Compound	Space group	Case	Theory	Remark	Result
cleavage of hydrogen from surface-bound CHNH2, with CNH2 and H both staying adsorbed, on Al3Ti(110) terminated by aluminum	-	-	optB88-vdW//rev-vdW-DF2	not checked against measurements	reaction energy relative to isolated adsorbed species, without coadsorbate interactions 0.15 eV
ferroelectric Pca2_1 Hf0.5Zr0.5O2(001) film sandwiched between W(110) electrodes under short-circuit conditions	-	8 cation planes thick, ordered alloy, bcc W strained to fit the film, abrupt single-domain model, polarization counted from cubic fluorite, with 1 O removed for each outermost cation at its top interface, polarized away from the top interface, at the interface that the polarization points away from	r2SCAN+rVV10	not checked against measurements	interface distance d from the film's terminal cations to the electrode's first atomic layer 2.60 angstrom; buckling Δz of the first electrode plane 0.15 angstrom; Bader charge per unit area of the electrode half nearer the interface -3.76 e/nm²
amorphous Si3N4 with 4.3 NH2 and 4.3 NH per 100 Å² of surface	-	reaction Hthd → thd* + H* (by O-H scission, opening one of the surface's Si-N bonds; Hthd = 2,2,6,6-tetramethyl-3,5-heptanedione (enol)), 2.33 nm² cell, gas at 10 Pa	transition-state theory on HSE06-D3(BJ)//r2SCAN+rVV10	r2SCAN+rVV10 missed its lab check on sticking probabilities; its edge-sharing tetrahedra may be unusually reactive; one patch of a glass that a learned potential made; the product can fall back, so it assumes a further step that takes 1 s; the slab has a lower form; with estimated vibrations	log10 of the site-normalized net reaction rate in s⁻¹ at 150 °C, with competing channels neglected -9.2; log10 of the site-normalized net reaction rate in s⁻¹ at 250 °C, with competing channels neglected -10.3; log10 of the site-normalized net reaction rate in s⁻¹ at 350 °C, with competing channels neglected -11.1; log10 of the site-normalized net reaction rate in s⁻¹ at 450 °C, with competing channels neglected -11.7
4H-silicon carbide	-	Au-for-C substitution, 4H polytype, hexagonal (h) C site, charge +3, no free-carrier scattering, 1e20 defects/cm³, averaged over directions	PBEsol (partly with r2SCAN force constants) + T-matrix and Boltzmann transport	the same calculation in r2SCAN missed its lab check on dopants that give free carriers; from a small supercell, whose images affect the defect strongly	lattice thermal conductivity κL at 300 K in the mass-only approximation for defect scattering 124 W/(m K)
GaN(0001) with NH3 on one quarter of the topmost Ga atoms and NH2 on all the others	-	band of the less bonded N-H stretch of hydrogen-bonded NH2 bonded to Ga (3 modes per cell), 1.0 nm² cell	rev-vdW-DF2	the slab has an unscreened polarization field	ω_harm (intensity-weighted mean) 3378 cm⁻¹
adsorbed Sb cluster of size n = 2 on Ti(0001)	-	lowest flat-lying form	DFT-PBEsol	the program warned about an electronic state; the slab's magnetism may be an artefact	shortest intracluster Sb–Sb distance 3.10 angstrom; minimum distance to surface Ti atoms 2.69 angstrom; net Hirshfeld spin moment of the cluster 0.0 μB; adhesion energy relative to the free cluster frozen in its supported geometry (positive = bound) 7.63 eV
IrI⁻ formation by electron attachment to gas-phase IrOI with loss of a neutral oxygen atom	-	-	PBE0-D3(BJ)//ωB97X-D3(BJ)	not checked against measurements; a ground state's spin is unsure	thermochemical threshold at 0 K 2.84 eV
thermal ALD of Mo on Mo(110) using MoOCl4 and SiH4	-	doses: 10 Pa for 2 s then 100 Pa for 10 s, with 5 s purges	a mean-field microkinetic model on r2SCAN+rVV10//rev-vdW-DF2 (worse than guessing on published processes)	this model missed its lab check; saturation is unsure, as dense layers rebuild the surface; no growth of Mo, with solid Si favoured; that may be false, as this functional puts deposition too far uphill	net Mo deposition per ALD cycle at 300 °C 0.00 atoms/nm²; net Mo deposition per ALD cycle at 400 °C 0.00 atoms/nm²
gas-phase oxidative addition Rh(C2H4)Cp + SiH2Cl2 → RhH(SiHCl2)(C2H4)Cp	-	-	collision theory for hard spheres 5 Å across	not checked against measurements; no saddle was found, and the real rate may be far lower; may be far slower at low pressure	log10 rate constant (upper bound, cm3 molecule-1 s-1, 100 °C, high-P limit) -9.6; log10 rate constant (upper bound, cm3 molecule-1 s-1, 200 °C, high-P limit) -9.5; log10 rate constant (upper bound, cm3 molecule-1 s-1, 300 °C, high-P limit) -9.5; log10 rate constant (upper bound, cm3 molecule-1 s-1, 400 °C, high-P limit) -9.4
hydroxylated α-Al2O3(0001) surface with 15.3 bridging OH groups per nm²	-	band of the O-H stretch of OH bonded to two Al (the higher in wavenumber of 2 such; 3 modes per cell) at the reacting site before the step O-H* + SiMe2(NMe2)2 → O-SiMe2(NMe2)* + HNMe2, 1.4 nm² cell	r2SCAN+rVV10	such values missed their lab check in r2SCAN+rVV10	ω_harm (intensity-weighted mean) 3865 cm⁻¹; anharmonic frequency (Morse estimate) 3678 cm⁻¹; harmonic band position after H → D exchange 2813 cm⁻¹
tantalum nitride (TaN)	Fm-3m	in shear on (110) along [1-10], other stresses relaxed	DFT-PBEsol	not checked against measurements; in r2SCAN the structure is unstable, or nearly so, even before it's strained; earlier instabilities weren't tested	critical engineering shear strain at the stress peak 16 %
yttrium-doped GaN, hexagonal BN-like polymorph with planarity enforced, 8.33% cation-site doping	-	clamped to the wurtzite phase's (0001) plane at -1% biaxial strain, one quasi-random Ga44Y4N48 cell	r2SCAN+rVV10	not checked against measurements	relative energy with respect to the wurtzite film 554.8 meV per formula unit
surface reaction C2H5* + O* ⟶ CH3CH* + OH* on the Cu(111) slab	-	-	r2SCAN+rVV10//rev-vdW-DF2	the same calculation in rev-vdW-DF2 missed its lab check	activation energy Ea (reference: reactants adsorbed separately) 1.14 eV
gaseous ZnEtCl	-	name: chloro(ethyl)zinc	CCSD(T)//ωB97X-D3(BJ)	not checked against measurements	IP_ad 9.61 eV; EA_adiab 0.16 eV; anion vertical detachment energy 1.22 eV
polar orthorhombic (Pca21) Hf0.5Zr0.5O2 with Ge on 6.25% of the cation sites	-	(001) film at +1% biaxial strain, one quasi-random Hf15Zr15Ge2O64 cell, uniform polarization reversal with oxygen crossing the cation planes, through Pbcm	DFT (r2SCAN)	the same calculation in r2SCAN+rVV10 missed its lab check; real films switch at far lower fields	theoretical intrinsic coercivity from the steepest slope of the polarization-reversal path, forward 20.8 MV/cm; intrinsic switching field from the maximum slope of the energy path, backward 20.8 MV/cm
zircon-type hafnium silicate	-	F-for-O substitution, charge 0, spin 1/2, about Cs symmetry, nucleus: O with 1 Si at 1.64 Å and 2 Hf at 2.10 to 2.29 Å, 2.85 Å from the atom with the most spin, mean of 2 alike	DD-PBE0 on HSE06 geometries	this charge is never the stable one; the sign means little, as η is near 1	¹⁷O nuclear quadrupole coupling e²Qq/h -2.76 MHz
cyclo[CCCHCHCH] adsorbed on the Ni-terminated (100) surface of δ-Ni2Si (lattice axes b < a < c)	-	-	rev-vdW-DF2	-	net charge of the adsorbed species by Bader analysis -1.67 e; ΔΦ upon adsorption (1 adsorbate per 1.05 nm²) -0.32 eV; top harmonic vibrational frequency of the adsorbed species 3120 cm⁻¹
the reaction SiH3Cl* → SiH2Cl* + H* on Ni/Si-terminated NiSi(111) precovered with 2.6 Si per nm²	-	1.16 nm² cell	harmonic transition-state theory on RPBE//rev-vdW-DF2	-	log10 of the reverse reaction rate per site in s⁻¹ at unit coverages and 300 °C 2.1; common logarithm of the reaction probability per molecule striking the surface from the gas at 300 °C -9.4
cleavage of fluorine from surface-bound AlCl3F, with AlCl3 and F both staying adsorbed, on Al3Ta(110) terminated by aluminum	-	-	rev-vdW-DF2	this method puts whole depositions too far uphill	reaction energy relative to isolated adsorbed species, without coadsorbate interactions 0.15 eV
La2IrIn8	P4/mmm	r2SCAN structure	HSE06 + Boltzmann transport with a constant mean free path	the same calculation in r2SCAN missed its lab check; so anisotropic that a polycrystal's value can lie far from the mean	normal Hall coefficient at 295 K (low field along a, negative for n-type conduction) -4.37 ×10⁻¹⁰ m³/C; RH (ordinary, B → 0, B ∥ c, T = 295 K, negative if electron-like) -4.61 ×10⁻¹⁰ m³/C; ordinary Hall coefficient R0 in the weak-field limit at 295 K, averaged over directions (negative for electron-like carriers) -4.45 ×10⁻¹⁰ m³/C
gas-phase reaction SiCl3(CH2CH2CH3) + Si(NH2)(OSiH3)3 → SiCl2(NH2)(CH2CH2CH3) + SiCl(OSiH3)3	-	second reactant: a molecular model of an amino group on oxide; surface modeled: silicon oxynitride	ωB97X-D3(BJ)	-	length of the reacting Si–Cl bond in the first reactant 2.04 angstrom; Si-Cl Mayer BO (reacting bond, reactant 1) 1.20; Hirshfeld stockholder charge of the first reactant's silicon atom 0.36 e; r(Si-N) for the reacting bond of reactant 2 1.70 angstrom; Mayer bond order of the second reactant's reacting silicon–nitrogen bond 1.31; Hirshfeld charge of the reacting Si atom in the second reactant 0.58 e
the 180° domain wall on (21-30) in wurtzite ZnS	-	an IDB* with a kink every 2½ cells, whose step moves those kinks, at +4% biaxial strain across the polar axis	DFT (r2SCAN)	not checked against measurements	domain wall formation energy per unit area 123.6 mJ/m²; Ea for one-step motion of the whole domain wall, per unit area 69.3 mJ/m²; ΔP between the adjacent domains 116.1 μC cm⁻²
gas-phase dissociative ionization e⁻ + V(OMe) → V⁺ + OCH3 + 2 e⁻	-	-	r2SCAN-D4//ωB97X-D3(BJ)	not checked against measurements	thermochemical threshold at 0 K 10.74 eV
gas-phase reaction TaCl5 → TaCl4 + Cl	-	-	optB88-vdW//PBE0-D3(BJ)	-	reaction enthalpy at 298 K 370.4 kJ/mol